Simulation summary

r2SCAN+rVV10 run on SnP2Se6 in P-31c finished: volume = 26 Å³/atom
r²SCAN run on Ti6InPb in R-3m finished: formation energy = -0.1 eV atom⁻¹
HSE06 run on RaBa2Br6 in I4/mmm finished: calculated energy gap = 5.7 eV
GGA-PBE run on PbPtF6 in R-3m finished: calculated min. direct gap = 2.07 eV